[r2SCAN meta-GGA] W2SiB (#63), hydrogen interstitial: binding energy of an extra hydrogen atom to the host lattice = -1.06 eV, volume change on inserting one H atom = 2.7 Å^3, change in total cell magnetisation on addition of one hydrogen atom = 0.00 Bohr magnetons
[r2SCAN meta-GGA] BaAl3 (#119), hydrogen interstitial: binding energy of an extra hydrogen atom to the host lattice = 0.62 eV, volume change on inserting one H atom = -1.0 Å^3, change in total cell magnetisation on addition of one hydrogen atom = -0.35 Bohr magnetons
[r2SCAN meta-GGA] DyMgPd (#189), hydrogen interstitial (remark: 4f moments left out): binding energy of an extra hydrogen atom to the host lattice = 0.45 eV, volume change on inserting one H atom = 3.2 Å^3, change in total cell magnetisation on addition of one hydrogen atom = 0.00 Bohr magnetons
[DFT-LDA] V3Cu11Sb2 (#99), hydrogen interstitial: binding energy of an extra hydrogen atom to the host lattice = 0.80 eV, volume change on inserting one H atom = 1.4 Å^3, change in total cell magnetisation on addition of one hydrogen atom = 0.00 Bohr magnetons